Calculated properties

With r²SCAN+rVV10, we obtain for the band of the Si-O stretch of OH bonded to Si (mixed with the motion of the slab's own bonds; the higher in wavenumber of 2 such; 2 modes per cell) at the reacting site after the step O-SiMe3* + ZrCl4 → O-ZrCl3* + SiMe3Cl (earlier: SiMe3(NMe2) binds at O-H and loses NMe2 as HNMe2) on hydroxylated α-cristobalite SiO2(101) (single silanols, 4.9 OH/nm²) (cell area 1.6 nm²) (remark: such values missed their lab check in r2SCAN+rVV10; the product may have lower forms) a lower end of the band's harmonic frequency range of 970 cm^-1 and a highest harmonic frequency in the band of 986 cm^-1.
Calculations on the band of the antisymmetric C-H stretch of CH3 bonded to C (4 modes per cell) at the reacting site before the step O-AlMe(OiPr)* + H2O → O-Al(OH)(OiPr)* + CH4 (earlier: AlMe2(OiPr) monomer binds at O-H and loses Me as CH4) on amorphous InGaZnO4 with 6.9 OH per nm² (1.2 nm² cell) with r²SCAN+rVV10 (remark: such values missed their lab check in r2SCAN+rVV10; one small patch, and a learned potential made the glass) yield a lower end of the band's harmonic frequency range of 3077 cm^-1 and a highest harmonic frequency in the band of 3107 cm^-1.
Calculations on the band of the Si-H stretch of SiH bonded to three Si (2 modes per cell) beside the reacting site before the step SiH2Cl2(g) → SiHCl2* + H* (at two bonded surface atoms (bare Si and bare Si)) on otherwise H-terminated Si(110) (cell area 1.3 nm²) with r²SCAN+rVV10 yield a lower end of the band's harmonic frequency range of 2133 cm^-1 and a highest harmonic frequency in the band of 2145 cm^-1.
Calculations on the band of the bend of OH bonded to two Al (the highest in wavenumber of 3 such; 6 modes per cell) at the reacting site before the step O-H* + HfBr4 → O-HfBr3* + HBr on α-Al2O3(0001) (hydroxylated, bridging OH: 15.3 nm⁻²) (cell area 1.4 nm²) with r²SCAN+rVV10 (remark: such values missed their lab check in r2SCAN+rVV10) yield a lower end of the band's harmonic frequency range of 887 cm^-1, a highest harmonic frequency in the band of 971 cm^-1, a harmonic vibrational frequency for an electric field normal to the surface of 934 cm^-1 and a harmonic frequency for in-plane polarization of 921 cm^-1.
With r²SCAN+rVV10, we obtain for the band of the Ge-S stretch of SH bonded to Ge (2 modes per cell) at the reacting site before the step S-H* + SiMe3(NMe2) → S-SiMe3* + HNMe2 on SH/H-terminated Ge(100)-(2×1) (one of each per dimer, all SH on the same side of the dimer row) (cell area 1.3 nm²) a lower end of the band's harmonic frequency range of 360 cm^-1 and a highest harmonic frequency in the band of 380 cm^-1.
With r²SCAN+rVV10, we obtain for the band of the bend of CH bonded to two C and Rh (the 5th highest in wavenumber of 6 such; 2 modes per cell) at the reacting site after the step RuCp2 → Ru(C5H5)* + C5H5* on bare Rh(111) surface (cell area 1.0 nm²) (remark: such values missed their lab check in r2SCAN+rVV10; the product may have lower forms) a lower end of the band's harmonic frequency range of 888 cm^-1 and a highest harmonic frequency in the band of 893 cm^-1.
With r²SCAN+rVV10, we obtain for the band of the antisymmetric Hf-O stretch of OH bonded to two Hf (mixed with the symmetric Hf-O stretch of OH bonded to two Hf; bend of OH bonded to two Hf; 4 modes per cell) on hydroxyl-covered monoclinic HfO2(001) with 7.6 bridged OH groups per nm² (cell area 1.1 nm²) (remark: such values missed their lab check in r2SCAN+rVV10; less sure, as it couples to atoms that were held) a lower end of the band's harmonic frequency range of 480 cm^-1 and a highest harmonic frequency in the band of 524 cm^-1.
With r²SCAN+rVV10, we obtain for the band of the C-H stretch of CH bonded to two C and Ru (5 modes per cell) at the reacting site after the step RuCp2 → Ru(C5H5)* + C5H5* on bare Al(111) (1.1 nm² cell) (remark: such values missed their lab check in r2SCAN+rVV10; the product may have lower forms) a lower end of the band's harmonic frequency range of 3202 cm^-1 and a highest harmonic frequency in the band of 3231 cm^-1.
With r²SCAN+rVV10, we obtain for the band of the bend of NH bonded to Mo and N (mixed with the motion of the slab's own bonds; the lower in wavenumber of 2 such; 2 modes per cell) at the reacting site after the step N-MoF5* + N2H4 → N-MoF4(NHNH2)* + HF (earlier: MoF6 binds at N-H and loses F as HF; one surface proton had also moved) on (0001) surface of β-Si3N4 bearing 6.0 NH2 and 6.0 NH per square nanometer (cell area 1.5 nm²) (remark: such values missed their lab check in r2SCAN+rVV10; the product may have lower forms; less sure, as it couples to atoms that were held) a lower end of the band's harmonic frequency range of 661 cm^-1 and a highest harmonic frequency in the band of 690 cm^-1.
With r²SCAN+rVV10, we obtain for the band of the rock of CH3 bonded to Al (mixed with the Al-C stretch of CH3 bonded to Al; 2 modes per cell) at the reacting site before the step Cl* + AlMe2* → AlMe2Cl (earlier: AlMe2Cl monomer dissociates at its bond to Cl) on bare Ir(111) surface (cell area 1.0 nm²) (remark: such values missed their lab check in r2SCAN+rVV10) a lower end of the band's harmonic frequency range of 630 cm^-1 and a highest harmonic frequency in the band of 660 cm^-1.
With r²SCAN+rVV10, we obtain for the band of the up-and-down vibration of H bonded to three Ru (2 modes per cell) at the reacting site after the step SiH2Cl* → SiH2* + Cl* (earlier: SiH2Cl2 dissociates at its bond to Cl) on bare Ru(0001) surface (cell area 1.0 nm²) (remark: such values missed their lab check in r2SCAN+rVV10; two H had left the Si atom beforehand, which the equation doesn't show; the product may have lower forms) a lower end of the band's harmonic frequency range of 1163 cm^-1 and a highest harmonic frequency in the band of 1177 cm^-1.
With r²SCAN+rVV10, we obtain for the band of the C-H stretch of CH3 bonded to N (the higher in wavenumber of 2 such; 2 modes per cell) at the reacting site after the step SiMe3(NMe2) → SiMe3* + NMe2* on bare W(110) surface (cell area 1.1 nm²) (remark: such values missed their lab check in r2SCAN+rVV10; the product may have lower forms) a lower end of the band's harmonic frequency range of 2972 cm^-1 and a highest harmonic frequency in the band of 2977 cm^-1.